Formula; Space group; Case; Theory; Spread in axial thermal expansivity (largest minus smallest) from 300 to 1600 K, by molecular dynamics with a foundation-model potential [ppm/K]
OsRuSi2; Fm-3m; temperature: 1600; PET-MAD; 0.0